Formula, Case, Functional, Remark, d(O–Mo) [Å], r(O_ads–Hf_surf) [Å], z − z(top heavy atom of the adsorbate-free surface) [Å]
amorphous HfO2 with 6.7 F per nm², "O atom (bonded to Mo, and to Hf of the surface; one of 2 alike) of intact adsorbed MoO2Cl2, coverage 0.84 per nm²", r2SCAN+rVV10, "one small patch, and a learned potential made the glass; the surface is metastable, as it has a lower form; at best metastable, as a reacted form is lower", 1.71, 2.28, -0.6